VPd3Ni2Si2Ge (Pm, No. 6) was studied in SevenNet-l3i5 (machine-learned potential) (remark: doubtful: the cell and its end members may not have kept one structure), where its energy of mixing from VPd3Ni2Si3 and VPd3Ni2Ge3 in the Amm2 structure equals -20.59 meV/atom.